Within optB86b-vdW, monolayer α-In₂Se₃ (tetrahedral side up) atop monolayer α-In₂Se₃ (tetrahedral side down) in the AbBcA BaCcB arrangement (stacking notation starts at the bottom, capitals mark anions) (remark: not checked against measurements; a layer's own planes slip at some shifts, so it may keep its form only by symmetry) is found to have a potential step ΔV (upper minus lower vacuum) of 30.5 mV, a frequency of the shearing vibration between rigid layers of 12.9 cm⁻¹, a rigid-layer breathing mode frequency of 21.8 cm⁻¹ and a change in average atomic-site electrostatic potential from the bottom layer to the top layer of 30.8 mV.
Within HSE06-D3(BJ) on r²SCAN+rVV10 geometries, a stack of α-In2Se3-type In2S3 (fourfold side up), α-In2Se3-type In2S3 (fourfold side down) and α-In2Se3-type In2S3 (fourfold side down) (bottom to top) in AcBbA BcCaB CaAbC stacking (sites lettered from the bottom, anions in capitals) (remark: not checked against measurements) is found to have a potential step ΔV (upper minus lower vacuum) of -1701.6 mV and an out-of-plane polarization P_2D (positive upward) of -15.066 pC/m.
Within HSE06-D3(BJ) on r²SCAN+rVV10 geometries, an antiparallel bilayer of ZrSe2 on GaSe in AbbA AcB stacking (sites lettered from the bottom, anions in capitals, strained to a common lattice) (remark: not checked against measurements) is found to have a potential step ΔV (upper minus lower vacuum) of -105.1 mV.
Within optB86b-vdW, an antiparallel two-layer stack with the lower GaS layer on AbbA sites and the upper SnS₂ layer on CbA sites (site letters run upward, cations lowercase and anions uppercase, layers constrained to equal in-plane lattice constants) (remark: not checked against measurements) is found to have a potential step ΔV (upper minus lower vacuum) of -41.5 mV, a frequency of the shearing vibration between rigid layers of 18.3 cm⁻¹ and a rigid-layer breathing mode frequency of 30.8 cm⁻¹.
Within HSE06-D3(BJ) on r²SCAN+rVV10 geometries, 3R-stacked bilayer WSe₂ (AbA BcB) (under -4% biaxial strain, stacking listed bottom to top, anions in uppercase) (remark: not checked against measurements) is found to have a potential step ΔV (upper minus lower vacuum) of -31.7 mV.
Within optB86b-vdW, a parallel bilayer of SnS2 on ZrS2 in AbC CaB stacking (sites lettered from the bottom, anions in capitals, strained to a common lattice) (remark: not checked against measurements) is found to have a potential step ΔV (upper minus lower vacuum) of 127.1 mV.
Within rev-vdW-DF2, single-layer MoSe₂ capped with one H-WSTe layer (S-W-Te, Te outermost) in AbA-BaB stacking order (site letters run upward, cations lowercase and anions uppercase, layers constrained to equal in-plane lattice constants) (remark: not checked against measurements) is found to have a potential step ΔV (upper minus lower vacuum) of 1381.3 mV, a frequency of the shearing vibration between rigid layers of 15.5 cm⁻¹ and a rigid-layer breathing mode frequency of 29.3 cm⁻¹.
a bilayer of MoSSe (S-Mo-Se from the bottom) on MoSSe (Se-Mo-S from the bottom) in AbA BcB stacking (sites lettered from the bottom, anions in capitals) was studied in HSE06-D3(BJ) on r²SCAN+rVV10 geometries (remark: not checked against measurements), where its potential step ΔV (upper minus lower vacuum) equals -60.6 mV.
an antiparallel bilayer of HfSe2 on ZrSe2 in AbC AcB stacking (sites lettered from the bottom, anions in capitals, strained to a common lattice) was studied in optB86b-vdW (remark: not checked against measurements), where its potential step ΔV (upper minus lower vacuum) equals 119.3 mV, its frequency of the shearing vibration between rigid layers equals 13.0 cm⁻¹ and its rigid-layer breathing mode frequency equals 29.7 cm⁻¹.
Within optB86b-vdW, a parallel bilayer of MoSe2 in AbA BcB stacking (sites lettered from the bottom, anions in capitals) (remark: not checked against measurements) is found to have a potential step ΔV (upper minus lower vacuum) of -52.2 mV, a frequency of the shearing vibration between rigid layers of 17.5 cm⁻¹, a rigid-layer breathing mode frequency of 29.1 cm⁻¹, an energy spacing between the highest and second-highest valence bands at K of 57 meV and a change in average atomic-site electrostatic potential from the bottom layer to the top layer of -49.6 mV.
a bilayer of WSSe (Se-W-S from the bottom) on MoSSe (Se-Mo-S from the bottom) in AbA AbA stacking (site letters run upward, cations lowercase and anions uppercase, layers constrained to equal in-plane lattice constants) was studied in rev-vdW-DF2 (remark: not checked against measurements), where its potential step ΔV (upper minus lower vacuum) equals -1385.7 mV.
Within HSE06-D3(BJ) on r²SCAN+rVV10 geometries, a bilayer of MoSSe (Se-Mo-S from the bottom) on WSe2 in AbA CaC stacking (sites lettered from the bottom, anions in capitals, strained to a common lattice) (remark: not checked against measurements) is found to have a potential step ΔV (upper minus lower vacuum) of -757.2 mV.